First-principles data

The reaction EtOH → C2H5O* + H* (by C-H scission; EtOH = ethanol) on clean (0001) facet of Co (surface cell area 0.84 nm²) was studied in r²SCAN+rVV10, where its Bader atomic charge of the Co atom taking part in the reaction, at the transition state equals 0.08 e, its Bader atomic charge of the C atom taking part in the reaction, at the transition state equals -0.16 e and its Bader atomic charge of the H atom taking part in the reaction, at the transition state equals -0.11 e.